Calculated properties

Q: What does r2SCAN meta-GGA give for the Al-Ru complex formed by replacing two Cu atoms with one Al and one Ru in copper [Fm$\bar{3}$m] (108-site supercell) (remark: not checked against measurements; only an order of magnitude, with no vibrational entropy)?
A: The base-10 logarithm of the mass-action constant for pair formation at 100 °C (dilute solution, concentrations per host atom) is 4.6 and the base-10 logarithm of the mass-action constant for pair formation at 400 °C (dilute solution, concentrations per host atom) is 3.1.